Computed values

bare Cu(111), reaction SiMe3(NMe2) → SiMe3* + NMe2* (dissociative adsorption), 0.88 nm² cell
functional: r²SCAN+rVV10
Bader charge of the reacting Cu atom at the transition state: 0.21 e
Bader charge of the reacting Si atom at the transition state: 2.33 e
Bader charge of the reacting N atom at the transition state: -1.10 e